Computed values

Ba4RhAu (space group C2/m); HSE06; lowest optical phonon at the zone centre (negative if imaginary): 35.27 cm⁻¹